First-principles data

Task: estimate the r2SCAN+rVV10 result for a single Bi adatom at a B step (with a triangular microfacet) of Ru(0001) (remark: this method missed its lab check on metal adatoms; the slab's magnetism may be an artefact).
Answer: energy change on adsorbing a free atom at the step's foot (negative if bound) -4.852 eV

Q: What does RPBE give for a single Mo atom adsorbed at a close-packed step of Ag(100) (remark: the same calculation in r2SCAN+rVV10 missed its lab check on metal adatoms; the adatom is metastable, as it's lower once it enters or rearranges the surface)?
A: The energy change on adsorbing a free atom at the step's foot (negative if bound) is -1.946 eV.

Q: What does r2SCAN+rVV10 give for the Hf monomer at an A step (square microfacet) on Os(0001) (remark: this method missed its lab check on metal adatoms)?
A: The energy change on adsorbing a free atom at the step's foot (negative if bound) is -8.963 eV.

Q: What does PBEsol give for a single Ru adatom at a close-packed step of Au(100) (remark: the same calculation in r2SCAN+rVV10 missed its lab check on metal adatoms; the adatom is metastable, as it's lower once it enters or rearranges the surface)?
A: The energy change on adsorbing a free atom at the step's foot (negative if bound) is -4.758 eV.